DFT results

GaEt3 adsorbed on bare C54-TiSi2(001), coverage 0.64 per nm², reacted: split into GaC4H10 (on Si and Ti) and C2H5 (on Si and Ti), 1 Ga-C bond opened by rev-vdW-DF2 (remark: not checked against measurements; the thin slab distorts; the surface is metastable, as it has a lower form; other products may be lower) => E_ads for reactive adsorption from the gas phase (negative if exothermic) -2.46 eV
Co [Fm-3m, no. 225], freestanding 2.2-nm-thick (111)-oriented thin film, 11 monolayers by RPBE on rescaled PBEsol geometries => N(EF) 1.19 states/(eV atom)
bare W(110), HfCl4 adsorbed on a full inhibitor layer of benzenethiol (bound by PhSH → C6H5* + S* + ½ H2; 2.0 per nm²), 1.48 nm² cell by transition-state theory on rev-vdW-DF2//r2SCAN+rVV10 (remark: not checked against measurements; with estimated vibrations) => kB T² d ln k_des/dT for molecular desorption at 250 °C 1.04 eV, lg(k_des/s⁻¹), molecular desorption, T = 150 °C 5.9, lg(k_des/s⁻¹), molecular desorption, T = 250 °C 8.3, lg(k_des/s⁻¹), molecular desorption, T = 350 °C 9.9
amorphous In-Ga-Zn oxide (In:Ga:Zn = 1:3:6), In atom (bonded to 5 O; to 6 O without the defect; 2.02 Å from the defect) at an O vacancy (charge +2; the missing O was bonded to 2 In, 1 Ga and 1 Zn; nearest metals In at 2.0 Å, Zn at 2.2 Å, Ga at 2.3 Å, In at 2.7 Å and Zn at 3.3 Å) by LAK on r2SCAN geometries (remark: such values missed their lab check, which had only other elements; a learned potential made the glass; includes a lasting rearrangement of the glass) => nuclear quadrupole interaction constant C_Q(¹¹⁵In) -355 MHz
4H-SiC [P6_3mc, no. 186], O–O complex (O_i–O_i), ground-state configuration in each charge state by DD-r2SCAN (remark: not checked against measurements) => transition level ε(0/-2) measured from the VBM 2.45 eV, pressure dependence of the (0/-2) level above EV, d(ET − EV)/dP 4 meV/GPa, pressure coefficient of the (0/-2) transition level relative to the conduction band, as depth below the CBM -1 meV/GPa
clean amorphous InGaZnO4, C atom (bonded to 3 H and Si; one of 3 alike) of intact adsorbed SiMe3Cl, coverage = 0.86/nm2 by PBEsol ΔSCF on r2SCAN+rVV10 geometries (remark: its lab check passed, but had no case like this; one small patch, and a learned potential made the glass; at best metastable, as a reacted form is lower) => C 1s core ionization energy (relative to the vacuum level of the surface with no adsorbate, calibrated using one experimental peak) 290.16 eV
an extra Na atom in amorphous SiOₓ with x = 1.5, Fermi level at mid-gap by HSE06 on r2SCAN geometries (remark: not checked against measurements; the glass is a bond-switching model) => q of the most stable charge state 1 e
gaseous CrO2, name: chromium dioxide by binary-encounter-Bethe (BEB) theory on Hartree-Fock orbitals with an ωB97M-V threshold (remark: not checked against measurements; its ionization threshold is unsure; Hartree-Fock's electronic state may differ from DFT's) => rate coefficient for ionization by electron impact (Maxwell–Boltzmann distribution, k_BT_e = 2 eV) 5e-17 m³/s, rate coefficient for ionization by electron impact (Maxwell–Boltzmann distribution, k_BT_e = 3 eV) 5.3e-16 m³/s, rate coefficient for ionization by electron impact (Maxwell–Boltzmann distribution, k_BT_e = 5 eV) 4.4e-15 m³/s, rate coefficient for ionization by electron impact (Maxwell–Boltzmann distribution, k_BT_e = 10 eV) 2.8e-14 m³/s
I/Al(111) with 10.9 I atoms nm⁻² adsorbed on the originally clean surface, reaction I(g) → I(surface), cell area 0.83 nm² by rev-vdW-DF2//r2SCAN+rVV10 (remark: r2SCAN+rVV10 missed its lab check; a rebuilt layer, which a real surface needn't reach) => mean reaction energy between zero coverage and this coverage -2.30 eV
a shorted capacitor of wurtzite Al0.67Sc0.33N (0001) between N-ended VN(111) electrodes, 8 cation planes thick, ordered alloy with zigzag chains of the rarer cation, rock-salt VN strained to fit the film, abrupt single-domain model by PBEsol in Quantum ESPRESSO on r2SCAN+rVV10 geometries (remark: the same calculation in HSE06 missed its lab check; an electrode reconstructed; sensitive to spin) => EC − EF at the interface that the polarisation points away from 1.93 eV, Φn (P pointing toward the interface) 1.89 eV, Φp (P pointing away from the interface) 0.78 eV, depth of the valence-band maximum below the electrode Fermi level (P toward the interface) 0.82 eV
an O vacancy in amorphous In-Ga oxide (In:Ga = 2:1), Fermi level at the conduction band minimum, against ½O2 by HSE06 (remark: a learned potential made the glass; not checked against measurements) => SD of E_form over sites (charge state +2) 0.66 eV
Si-I, Li–O complex (Li_i–O_i), ground-state configuration in each charge state by HSE06 => lowest of the three principal elastic dipole components, charge +1, Fermi level pinned to the VBM (positive = lattice dilation) 5.9 eV, intermediate principal value of the force dipole tensor (elastic dipole, positive for dilation of the crystal) in the +1 charge state, EF at the valence band top 6.2 eV, maximum principal elastic dipole, charge +1, EF − E_VBM = 0 (positive for expansion) 20.0 eV
gas-phase dissociative ionization e⁻ + MoEtCl4 → MoCl4 + C2H5⁺ + 2 e⁻ by ωB97M-V//ωB97X-D3(BJ) (remark: not checked against measurements) => thermodynamic threshold (T = 0 K) 8.87 eV
amorphous GaZnO_x (Ga/Zn = 2/1), Ga atom (bonded to 4 O; 2.84 Å from the defect) at interstitial H (charge +1; as a hydroxyl; nearest metals Ga at 2.4 Å, Zn at 2.5 Å, Ga at 2.7 Å, Ga at 2.8 Å and Zn at 2.8 Å) by HSE06 on r2SCAN geometries (remark: such values missed their lab check; a learned potential made the glass) => ⁷¹Ga NMR quadrupolar coupling parameter C_Q -22.5 MHz
the gas-phase dissociative electron attachment e⁻ + GeMe(OMe)2 → GeMe(OMe) + OCH3⁻ by r2SCAN-D4//ωB97X-D3(BJ) (remark: not checked against measurements) => thermodynamic threshold (T = 0 K) 0.75 eV
aqueous-phase HF attack on a GeH(GeH3)2–H cluster representing germanium with cleavage of the Ge–H bond, 3 additional explicit water molecules, 1 M etchant, direct pathway without adduct formation by ωB97M-V/SMD//B3LYP-D4 (remark: this method missed its lab check; the change with temperature is unreliable; ωB97M-V's barriers for Ge and SiGe are far above those from measured etch rates) => ΔG‡(80 °C, largest rise from reactants or any earlier minimum) 154.9 kJ/mol, log10 of the per-bond transition state theory rate in s⁻¹ at 80 °C in 1 M etchant -10.0
one H sitting in an O vacancy of amorphous In-Ga oxide having In:Ga = 3:1 by r2SCAN (remark: a learned potential made the glass; not checked against measurements; in r2SCAN it would probably ionise first at some sites) => site-to-site standard deviation of the minimum single-hop barrier from metal-bound H to a hydroxyl, q = +1 0.35 eV, SD over sites of the lowest one-hop barrier, H moving among the metal atoms, q = +1 0.56 eV
a free-standing (001) film of 6 cation layers cut from monoclinic (P21/c) ZrO2, with 2 NH3 taken up on each face per 27 Å² cell by r2SCAN+rVV10 (remark: not checked against measurements; sensitive to the arrangement of H) => abs(E_vac(top face) − E_vac(bottom face)) 0.00 eV, ionization energy shift with respect to the bare film (referenced to the bulk band edge, average of both faces) -2.96 eV
CuAl [C2/m], (100) surface, outer planes as cut: Al/Cu/AlCu/Cu at depths of 0.0/0.1/1.2/2.3 Å, axes: 12.1 × 4.1 × 6.9 Å by RPBE//rev-vdW-DF2 (remark: not checked against measurements) => workfunction 4.0 eV
amorphous SiO2 with 4.1 OH/nm², reaction [C5H9O2]* + Ru(EtCp)2 → EtCp* + [C5H9O2]Ru(EtCp) (Ru(EtCp)2 = bis(ethylcyclopentadienyl)ruthenium) at a full inhibitor layer of pivalic acid (bound by tBuCOOH + OH* → C5H9O2* + H2O; 2.8 per nm²), less one molecule per cell,, supercell area 1.45 nm², p_gas = 10 Pa by transition-state theory on rev-vdW-DF2//r2SCAN+rVV10 (remark: not checked against measurements; from a constrained structure, not a true saddle; one patch of a glass that a learned potential made; the slab has a lower form; with estimated vibrations) => log10(k/s⁻¹) from the adsorbed state at 250 °C -38.7
asymmetric 21.8° grain boundary (1 -5 3)/(1 -17 5) (Σ21) in fcc Ir by r2SCAN (remark: not checked against measurements) => interfacial energy of the grain boundary 1.73 J/m^2
Mo2N [I4_1/amd, no. 141], freestanding 0.79-nm-thick (001)-oriented thin film, 12 monolayers by r2SCAN (remark: this method missed its lab check on elements' work functions) => WF 3.66 eV
(N2)_i in a-GaZnO (Ga:Zn = 1:5), next to a void, where at charge 0 it settles as molecular N2, both N atoms lacking metal bonds, Fermi level at the bottom of the conduction band, N2 gas as the reference state by HSE06 (remark: a learned potential made the glass; not checked against measurements; without dispersion; one site in one model) => formation energy of the defect in the 0 charge state 0.85 eV
dissociative electron ionisation of an isolated CFClBr molecule into CClBr⁺, atomic fluorine and 2 outgoing electrons by r2SCAN-D4//ωB97X-D3(BJ) (remark: not checked against measurements) => thermodynamic threshold (T = 0 K) 13.13 eV